First-principles data

r²SCAN+rVV10 predicts that HfCl4 adsorbed on a full inhibitor layer of (dimethylamino)trimethylsilane (bound by SiMe3(NMe2) → SiC5H14N* + ½ H2; 1.9 per nm²) on bare Cu(110) surface (surface cell area 1.08 nm²) has a shortest distance from the molecule's Cl to the surface's Cu of 2.28 Å, a shortest distance from the molecule's Hf to an inhibitor's C of 2.26 Å, a height of the precursor's Hf above the undisturbed layer's top heavy atom of -0.4 Å and a net Bader charge of the adsorbed molecule of -0.22 e.